crystal, symmetry, case, method, remark, result
gaseous SiMe(vinyl), -, name: methyl(vinyl)silicon, ωB97X-D3(BJ), -, zero-point energy correction 2.130 eV
product complex for the gas-phase ligand-exchange reaction IrCl(CO)3 + AlH3 → IrH(CO)3 + AlH2Cl, -, singlet state, PW6B95-D3(BJ)//ωB97X-D3(BJ), not checked against measurements, relative enthalpy at 298 K (vs. separated reactants) -216.0 kJ/mol
ferroelectric Pca2_1 Hf0.5Zr0.5O2(111) film sandwiched between Ru(0001) electrodes under short-circuit conditions, -, "6 cation planes thick, ordered alloy, hcp Ru strained to fit the film, abrupt single-domain model, polarization counted from cubic fluorite, with 1/4 O removed for each outermost cation at its top interface, polarized away from the top interface", r²SCAN+rVV10, not checked against measurements, ratio of the out-of-plane polarization in the middle of the film to that of the bulk 111 %
MgF2, P42/mnm, "cleavage on the (110) plane, rutile-type structure, cut between atomic planes 0.69 Å apart, with F outermost on both sides", r2SCAN meta-GGA, -, surface broken bond density Db 10.1 per nm²; longitudinal elastic constant normal to the plane 228 GPa
SiH2I2–graphene adsorption complex (freestanding sheet), -, "undissociated, 0.77 molecules/nm²", r²SCAN+rVV10, -, smallest interatomic distance between non-bonded adsorbate I and surface C atoms 3.78 Å; largest I-Si bond length change upon adsorption 0.003 Å; largest Si-H bond length change upon adsorption 0.001 Å
gaseous CoCp(OH2)⁺, -, "quartet, cation of: aqua(cyclopentadienyl)cobalt", ωB97M-V//ωB97X-D3(BJ), "the doublet is spin-contaminated, so the true gap may differ much", electronic energy of the S = 1/2 state relative to the S = 3/2 state 0.53 eV
the reaction CH3CH(CH3)OH* → CH3CH(CH3)O* + H* on Rh(111) precovered with 9.9 CO per nm², -, 1.01 nm² cell, harmonic transition-state theory on rev-vdW-DF2, "this method missed its lab check on clean surfaces' barriers; may be too fast, as any rise to the separated fragments isn't counted", "log10 kf(200 °C) in s⁻¹ -0.9; log10 kf(300 °C) in s⁻¹ 1.5; log10 kf(400 °C) in s⁻¹ 3.1; log10 of the probability of reaction per impinging gas molecule at 300 °C, provided the layer does not block it -10.7"
a shorted capacitor of monoclinic (P21/c) HfO2 (001) between Mo(110) electrodes, -, "8 cation planes thick, clamped to the polar phase's lattice, twofold axis a along the polar phase's long axis, bcc Mo strained to fit the film, abrupt single-domain model", PBEsol on r²SCAN+rVV10 geometries, the same calculation in HSE06 missed its lab check, "electron barrier height averaged over both interfaces 1.08 eV; (Φp,top + Φp,bottom)/2 2.96 eV"
amorphous-phase InGaZnO4, -, "O atom (neighbours Zn at 1.92 Å (which has 4 O), Zn at 2.05 Å (5 O), In at 2.10 Å (4 O), In at 2.36 Å (6 O); 2.94 Å from the defect) at an O vacancy (charge +1; the missing O was bonded to 2 In, 1 Ga and 1 Zn; nearest metals Zn at 2.2 Å, In at 2.2 Å, In at 2.4 Å, Ga at 2.8 Å and Zn at 3.2 Å)", HSE06 on r²SCAN geometries, not checked against measurements; a learned potential made the glass; it may ionize in a larger cell; this form is never the stable one in HSE06, ¹⁷O Fermi contact term -64.3 MHz; ¹⁷O HFC tensor principal value of least magnitude -52.2 MHz; principal ¹⁷O hyperfine coupling constant of intermediate magnitude -52.5 MHz; largest-magnitude principal value of the ¹⁷O hyperfine tensor -88.3 MHz
the reaction AlH2Cl* → AlHCl* + H* on Ir(111), -, -, optB88-vdW//rev-vdW-DF2, the same calculation in rev-vdW-DF2 missed its lab check, energy of the activated complex relative to the reactant in the gas phase -3.80 eV
gas-phase reaction [ZnCl(NEtMe)]2 → 2 ZnCl(NEtMe), -, -, a collision-limit estimate on CCSD(T)//PBE0-D3(BJ), not checked against measurements, "log10 k∞ (s⁻¹), upper bound, 200 °C -1.8; log10 k∞ (s⁻¹), upper bound, 300 °C 2.1; log10 k∞ (s⁻¹), upper bound, 400 °C 4.8"
Mo(NH2)F6* decomposition to Mo(NH2)F5* + F* over Mo/N-terminated β-Mo2N(001), -, -, RPBE//rev-vdW-DF2, this method puts whole depositions too far uphill, ΔE_rxn (species adsorbed separately) -0.93 eV
Si, -, "iron-gallium pair (Fe_i–Ga_Si), charge +1, spin 2, about Cs symmetry, nucleus: Si with 4 Si at 2.36 to 2.40 Å and 1 Fe at 2.89 Å, 2.89 Å from the atom with the most spin, mean of 2 alike", PBEsol on HSE06 geometries, -, atomic spin population (Voronoi partitioning) 0.012 electrons
AlN(10-10) with all Al on-top sites singly occupied by NH2 and all N on-top sites by H, -, "band of the Al-N stretch of NH2 bonded to Al (mixed with the motion of the slab's own bonds; one mode per cell) at the reacting site after the step N-H* + HfCl4 → N-HfCl3* + HCl, cell covering 0.9 square nanometres", rev-vdW-DF2, the product may have lower forms, average interatomic distance in the bonds that stretch 1.834 Å
alpha-quartz SiO2, -, "carbon-boron pair (C_Si–B_Si), charge 0, spin 1/2, about C1 symmetry, nucleus: Si with 4 O at 1.61 to 1.62 Å, 4.08 Å from the atom with the most spin", PBEsol on HSE06 geometries, the isotropic part lacks core polarization, isotropic hyperfine constant a(²⁹Si) -3.43 MHz; A_dip(²⁹Si) (A∥ = A_iso + 2A_dip) -0.81 MHz
gas-phase electron-impact dissociative ionization e + AsH2I → AsH2⁺ + I + 2e, -, -, CCSD(T)//ωB97X-D3(BJ), not checked against measurements, thermochemical threshold at 0 K 11.32 eV